formula & symmetry & system & functional & remark & result \\
\hline
ordered Ge₀.₅Si₁.₅C₃ & Cm, monoclinic & - & PET-MAD-S 1.6 (machine-learned potential) & - & enthalpy of formation 0.55 eV/atom \\
Zn4CrAlO7 & P63/mmc & - & PBE+U & - & enthalpy of formation -2.19 eV/atom \\
ZrMoSe4 & - & sheet, +0.5% uniaxial strain in its plane, at right angles to a shortest lattice vector & DFT (PBE) & doubtful: the cell may not be fully relaxed & density of states N(E) averaged over approximately EF ± 0.2 eV 0.549 states/eV per atom \\
Ge₂K₂Se₅ & P2₁/m, monoclinic & +2.25% shear strain between [001] and [010] & DFT (PBE) & - & average nearest-neighbor distance ⟨dNN⟩ 2.567 Å; shortest bond length from Ge to its first coordination sphere 2.302 Å; maximum distance from Ge to its first-shell neighbors 2.425 Å \\